According to MACE-MPA-0 (machine-learned potential), HgMgC2O6 in R-3 has a wavenumber of the lowest-lying optical phonon at the Brillouin zone centre (negative if imaginary) of 101.5 1/cm. At the PBE level, VNbO$_4$ in Cmmm shows a cell parameter a of 6.623 Å, a b-axis length of 6.731 Å, a unit cell dimension c of 2.999 Å, a calculated density of 5.164 g cm⁻³ and a nearest-neighbor distance averaged over all atoms of 2.000 Å. At the PBE+U level, ScInV$_2$O$_8$ in P-3m1 shows an enthalpy of formation of -2.56 eV atom⁻¹. At the PET-OMat-S (machine-learned potential) level, NaGdO$_2$ in I4$_1$/amd shows a wavenumber of the lowest-lying optical phonon at the Brillouin zone centre (negative if imaginary) of 81.47 1/cm. At the LDA level, TiV$_4$Si$_3$ in I4/mcm (-1.5% (001) biaxial strain) (remark: doubtful: the average over energy may be far from the value at the Fermi level itself, and can even change the other way) shows a DOS near E$_F$ (about ±0.4 eV) of 0.864 states/eV per atom. At the PBE level, BaGe (barium monogermanide) in Cmcm shows an enthalpy of formation of -0.60 eV atom⁻¹. According to LDA, Pt$_2$S$_2$SeTe in P3m1 has an enthalpy of formation of 0.00 eV atom⁻¹. At the AM05 level, Mg$_2$SnSiO$_6$ in Cc (remark: doubtful: it includes the strain energy of another functional's geometry) shows an enthalpy of formation of -2.29 eV atom⁻¹. According to PBEsol, SiO2 in P6222 has a total energy with respect to the C2221 structure of 6.48 meV per atom. According to r2SCAN, VTaO$_4$ in Cmmm has a DOS near E$_F$ (about ±0.2 eV) of 0.347 states/eV per atom, a spin polarization near E$_F$ of 96.66 % and a largest atomic spin magnetic moment of 1.478 Bohr magnetons. At the PBE level, BiFe$_2$AlO$_6$ in R3 (-3% (0001) biaxial strain) shows a reciprocal of the direction-averaged inverse hole effective mass of 2.112 mₑ, a largest atomic spin magnetic moment of 3.413 Bohr magnetons, a strain energy per atom of 18.59 meV per atom and an average in-plane stress (tensile positive) of -8.808 GPa. At the LDA level, HfTa4C5 in R-3m shows a DOS near E$_F$ (about ±0.2 eV) of 0.272 states/eV per atom. At the MACE-MPA-0 (machine-learned potential) level, Y$_4$PO$_4$Cl in P2/m (remark: without LO-TO splitting) shows an ω$_{max}$(Γ) of 460 1/cm. According to SevenNet-0 (machine-learned potential), PbGeSi$_2$O$_8$ in C2/m has a wavenumber of the lowest-lying optical phonon at the Brillouin zone centre (negative if imaginary) of 77.68 1/cm. At the PBEsol level, AgIn in P-6m2 shows a DOS near E$_F$ (about ±0.2 eV) of 0.283 states/eV per atom and an average v$_F$ of 11.26 10⁵ m/s. At the r2SCAN level, PrScAgZn in P4mm (remark: doubtful: it includes the strain energy of another functional's geometry) shows an enthalpy of formation of -0.34 eV atom⁻¹.